Cl-transfer step from adsorbed Al(CH3)Cl to the Mo(111) surface, Al(CH3)Cl* → Al(CH3)* + Cl* by RPBE//rev-vdW-DF2 (remark: this method puts whole depositions too far uphill) -> reaction energy with each species adsorbed separately -0.13 eV
amorphous In-Ga-Zn-O (In:Ga:Zn = 1:1:4), nearest metal to an H on metal at an O vacancy holding one H (charge +1) by r²SCAN (remark: such values missed their lab check; a learned potential made the glass; some sites include a lasting rearrangement of the glass) -> mean absolute ⁶⁷Zn NQCC (C_Q) across 6 sites where that atom is Zn 18.8 MHz, lower end of the range of ⁶⁷Zn C_Q magnitudes across 6 sites occupied by zinc 5.8 MHz, maximum absolute nuclear quadrupole coupling constant C_Q of zinc-67 among 6 sites where that atom is zinc 35.2 MHz, site-to-site variation in the absolute ⁶⁷Zn quadrupole coupling constant C_Q (1σ, 6 zinc sites) 9.9 MHz, mean absolute ⁷¹Ga quadrupolar coupling constant C_Q over 5 sites where that atom is Ga 20.8 MHz, smallest magnitude of the ⁷¹Ga quadrupole coupling constant C_Q over 5 sites where the metal is Ga 10.0 MHz
ZrVP (Pnma), r2SCAN structure, axes b < a < c by GGA-PBEsol -> average carrier speed at the Fermi level 3.11 ×10⁵ m/s
NH3 on AlN(10-10) with NH2 on all top Al sites and H on all top N sites, one per site, coverage 1.08 per nm², intact by r2SCAN+rVV10 -> H-bond distance (shortest), adsorbate N-H donor, H···N acceptor 2.23 Å, maximum change in N–H bond length upon adsorption 0.008 Å
clean GaAs(001)-β2(2×4), reaction GaCl3(g) → GaCl2* + Cl* (dissociative adsorption) at the two atoms of one dimer (bare As and bare As), the dimer is a top one, 2.55 nm² cell by r2SCAN+rVV10 -> Ga-As internuclear distance across the new bond in the optimized product structure 2.50 Å, Cl-As internuclear distance across the new bond in the optimized product structure 2.24 Å
Hf0.5Zr0.5O2 (Pca2₁) doped with Si at 6.25% of the cation sublattice, (001) film at -3% biaxial strain, one quasi-random Hf15Zr15Si2O64 cell, single domain, axis 1 the long one and 3 along the polarization as counted from fluorite by r2SCAN+rVV10 (remark: not checked against measurements) -> elastic stiffness coefficient c11 (Voigt notation) 456 GPa, elastic stiffness coefficient c22 (Voigt notation) 377 GPa, elastic stiffness coefficient c33 (Voigt notation) 371 GPa, elastic stiffness coefficient c23 (Voigt notation) 157 GPa, elastic stiffness coefficient c13 (Voigt notation) 138 GPa, elastic stiffness coefficient c12 (Voigt notation) 206 GPa
gaseous Zn(SMe)2, name: bis(methanethiolato)zinc by ωB97X-D3(BJ) -> zero-point energy 2.143 eV
a-Si3N4 with an areal density of 4.3 per nm² for NH2 and 4.3 per nm² for NH, reaction N-H* + Ru(C6H6)(chd) → N-Ru(chd)(C6H6·H)* (Ru(C6H6)(chd) = (benzene)(1,3-cyclohexadiene)ruthenium), 1.16 nm² cell, gas at 10 Pa by transition-state theory on ωB97M-V//r2SCAN+rVV10 (remark: r2SCAN+rVV10 missed its lab check on sticking probabilities; a lower path may exist; its edge-sharing tetrahedra may be unusually reactive; one patch of a glass that a learned potential made; the slab has a lower form; with estimated vibrations) -> lg(k/s⁻¹) for the reaction starting from the adsorbed state, 250 °C -7.8
amorphous Al2O3 with 7.2 OH per 100 Å² of surface, MoO2Cl2 adsorbed on a full inhibitor layer of butyltrihydroxysilane (bound by Si(nBu)(OH)3 + OH* → SiC4H11O3* + H2O; 3.6 per nm²), 1.11 nm² cell by r2SCAN+rVV10 (remark: one patch of a glass that a learned potential made; the slab has a lower form) -> smallest separation between an Mo atom of the molecule and an O atom of an inhibitor 2.22 Å, precursor Mo height relative to the top of the undisturbed layer (highest heavy atom) -2.5 Å, net Bader charge on the adsorbed molecule -0.11 e
amorphous-phase In2O3, O atom (bonded to 4 In at 2.10 to 2.44 Å), defect-free, quenched sample 4 by HSE06 on r2SCAN geometries (remark: such values missed their lab check; a learned potential made the glass) -> ¹⁷O NMR quadrupolar coupling parameter C_Q -2.24 MHz
low-density amorphous InGaZnO4 (5.53 g/cm³) with one O atom replaced by Cl, at an O site originally bonded to Ga at 1.81 Å, Ga at 1.90 Å, In at 2.14 Å by HSE06 (relaxed in HSE06) (remark: a learned potential made the glass; not checked against measurements; one site in one model; the ion has left its site, so it's more like an interstitial near a neutral vacancy) -> E_CBM - E(+1/-1) -0.41 eV
one Re atom on a free-standing trigonal-prismatic (1H) WS2 monolayer missing one S atom from its upper face by RPBE on r2SCAN+rVV10 geometries (remark: not checked against measurements; from below, a trap on the path costs more to leave) -> penetration barrier from above, relative to the landing site 4.03 eV, energy barrier for penetration through the sheet from below, measured from the landing site 1.82 eV
monoclinic hafnium oxide, interstitial Ta (Ta_i), charge +1 by r²SCAN (remark: such values missed their lab check, which had only other elements; the frozen core may make Hf's shifts 10 to 20% too large) -> initial-state Hf 4f core-level binding energy shift relative to the pristine crystal for an atom 3.3 Å from the defect center (higher value of 2 inequivalent site types at that distance) 0.31 eV
amorphous In-Ga-Zn oxide (In:Ga:Zn = 3:1:2), O atom (neighbours Zn at 2.07 Å (which has 4 O), In at 2.15 Å (5 O), In at 2.20 Å (5 O), In at 2.25 Å (5 O); 3.34 Å from the defect) at an O vacancy (charge +2; the missing O was bonded to 3 In and 1 Zn; nearest metals Zn at 1.9 Å, In at 1.9 Å, In at 2.6 Å, In at 2.9 Å and In at 3.0 Å), 1 eV broadening, energy scale calibrated to ZnO's measured peak by r2SCAN with a full core hole (remark: not checked against measurements; a learned potential made the glass) -> O K-edge absorption cross section at the 1st of 3 peaks 1.49 Mb, σ_peak (O K-edge, 2nd of 3 peaks) 0.75 Mb, O K-edge NEXAFS cross section at the 3rd of 3 maxima 0.41 Mb
titanium disilicide (Fddd), isolated 1.07 nm thick (001) slab, with a the shortest axis and c the longest, 5 atomic layers by PBEsol on rescaled r2SCAN geometries (remark: this method missed its lab check on elements' work functions) -> electron work function 3.73 eV
F-for-O substitution in amorphous In-Zn oxide with 1 In to every 1 Zn, mean over sites by HISS (remark: a learned potential made the glass; not checked against measurements; the sites that gave a value needn't be typical) -> incorporation energy of ½F2 into the O vacancy (initial charge 0, final charge +1, Fermi energy at the CBM, negative if exothermic) -4.68 eV
amorphous In-Ga-Zn-O (In:Ga:Zn = 1:2:1), Ga atom (bonded to 5 O; 3.61 Å from the defect) at an O vacancy holding one H (charge +1; as H on metal; the missing O was bonded to 1 Ga and 3 Zn; nearest metals Zn at 1.7 Å, Zn at 1.9 Å, Zn at 2.1 Å, Ga at 2.7 Å and In at 3.5 Å) by r²SCAN (remark: such values missed their lab check; a learned potential made the glass) -> C_Q (e²qQ/h) of ⁷¹Ga 10.0 MHz, EFG tensor asymmetry 0.82
Nb(110) with 3.3 F per nm² on its terrace, etch step *NbF3 + *F → NbF4(g) (the Nb is an adatom, and takes F from the terrace), 1.23 nm² cell by r2SCAN+rVV10 (remark: not checked against measurements; a higher saddle may lie on the way; the initial surface has a lower form) -> energy barrier 0.45 eV
substitutional F on the Si site 0.6 Å below the Ni-terminated δ-Ni2Si(100) surface, axes b < a < c, F relaxes off the site by RPBE on rescaled rev-vdW-DF2 geometries (remark: the same calculation in rev-vdW-DF2 missed its lab check on pure metals) -> energy of the impurity at this site relative to the same kind of site 3.5 Å deep (negative means more stable here) -2.17 eV
P42/nmc tetragonal Hf0.5Zr0.5O2, Sr on 6.25% of cation sites, compensating O vacancies on 3.12% of O sites, stress-free, one quasi-random Hf15Zr15Sr2O62 cell by r2SCAN+rVV10 (remark: not checked against measurements; the tetragonal cell is distorted, and is tetragonal only on average) -> ⟨ε_∞⟩ 4.80
wurtzite GaN with In on 33.3% of the cation sites, (0001) film at +3% biaxial strain, one quasi-random Ga32In16N48 cell by r2SCAN+rVV10 -> Ga effective coordination number 4.0, mean interatomic distance from Ga to its bonded neighbors 1.989 Å, In effective coordination number 4.0, mean interatomic distance from In to its bonded neighbors 2.160 Å, N effective coordination number 3.8, mean interatomic distance from N to its bonded neighbors 2.028 Å
Si vacancy close to the SiO2/4H-SiC interface, SiO2 covering both polar faces of the 4H-SiC, 3.2 Å into the 4H-SiC from interface 1, the Si face, (0001), of 4H-SiC against SiO2, at a site bonded to 4 C by r²SCAN (remark: one site in one model; the defect moves or rebonds away from this site; the same calculation in HSE06 missed its lab check) -> E(+2/+1) − E_V in terms of the 4H-SiC valence band edge 0.78 eV, E(+1/-1) − E_V in terms of the 4H-SiC valence band edge 1.22 eV
amorphous SiO_x (x = 1.75) in a supercell of composition Si40O70, reaction Si-O + NH3 → Si-NH2 + H-O of one molecule with one Si-O bond, mean over 3 typical bonds by rev-vdW-DF2 on r2SCAN+rVV10 geometries (remark: the same calculation in r2SCAN+rVV10 missed its lab check on reaction energies; the glass is a bond-switching model; at some sites the attacked bond doesn't fully break) -> energy of reaction from the separated gas molecule and glass, negative when energetically favored 1.15 eV
surface reaction CCHCH2CCCH2CH2CHO* + O* ⟶ CCHCH2CCCH2CH2CO* + OH* on the Ru(0001) slab by r2SCAN+rVV10//rev-vdW-DF2 (remark: not checked against measurements) -> reaction energy with each species adsorbed separately 0.26 eV
the gas-phase dissociative electron attachment e⁻ + TiF2(NMe2) → TiF(NMe2)⁻ + F by B2GP-PLYP-D3(BJ)//ωB97X-D3(BJ) (remark: not checked against measurements; spin-contaminated) -> thermochemical threshold at 0 K 6.12 eV
gas-phase reaction Rh(iPr-amd)(cod) + NH3 → Rh(NH2)(cod) + HiPr-amd, cod: 1,5-cyclooctadiene, iPr-amd: N,N'-diisopropylacetamidinato by PBE0-D3(BJ) (remark: not checked against measurements; the saddle lies below the separated products; the barrier from the reactants' complex may be much higher) -> ΔH‡ (298 K), one step, relative to separated reactants 0.6 kJ mol⁻¹, Eyring activation entropy of one step at 298 K and 1 bar, with separated reactants as reference -168 J/(mol K)
adsorbed SiClI on Si-terminated NiSi2(111) by rev-vdW-DF2 (remark: some starts fell apart, so it may be short-lived) -> minimum Si-Si bond length between adsorbate and surface 2.43 Å, adsorbate Cl–Si bond length 2.11 Å, adsorbate Si–I bond length 2.54 Å
amorphous In-Zn-O with In:Zn = 1:5, Zn atom (bonded to 4 O; 3.17 Å from the defect) at interstitial H (charge -1; as H on metal; nearest metals Zn at 1.6 Å, In at 2.1 Å, Zn at 2.6 Å, Zn at 3.2 Å and Zn at 3.2 Å) by r²SCAN (remark: not checked against measurements; a learned potential made the glass; usually not the lowest form at this charge; without the cell's charged background, about 0.2 eV higher per unit of positive charge; with the core hole its sign may differ) -> initial-state Zn 1s binding energy relative to the average for zinc in the defect-free film 0.32 eV, initial-state ΔBE(Zn 1s) vs. the same atom without the defect -0.13 eV
polar Pca2₁ phase of ZrO2 with 6.25 cat.% Gd and compensating vacancies on 1.56% of O sites, clamped to the polar phase's (001) plane at +1% biaxial strain, in its own lowest orientation, one quasi-random Zr30Gd2O63 cell by DFT-LDA (remark: not checked against measurements; 4f levels left out) -> calculated VBM–CBM gap (counting any defect levels) 3.49 eV
polar orthorhombic (Pca21) HfO2 with Sn on 3.12% of the cation sites, stress-free, one quasi-random Hf31SnO64 cell, uniform polarization reversal through the tetragonal structure by r2SCAN+rVV10 (remark: this method missed its lab check; real films switch at far lower fields) -> theoretical intrinsic coercivity from the steepest slope of the polarization-reversal path, forward 18.3 MV/cm, homogeneous-switching coercive field from the path's steepest slope, backward 20.1 MV/cm
Ti substituting for Sc at the Σ5 (310)[001] symmetric tilt grain boundary in L12 Al3Sc, one solute atom per 1.06 nm² by r²SCAN (remark: not checked against measurements) -> solute-induced change in the work of separation per solute atom in the Rice-Wang model, lowest-energy site on either fracture surface (negative = embrittling) 0.12 eV, change in work of separation per unit area (solute at its most stable site on either fracture surface) 0.02 J m-2, free-surface segregation energy ΔE_seg^FS in Al3Sc, relative to the solute on a substitutional bulk site, for the most stable site on either fracture surface (negative = segregation favored) -0.13 eV
gas-phase negative ion formation via e⁻ + MnBr(CO)5 → Mn(CO)5 + Br⁻ by r2SCAN-D4//ωB97X-D3(BJ) (remark: not checked against measurements) -> thermochemical threshold at 0 K -0.67 eV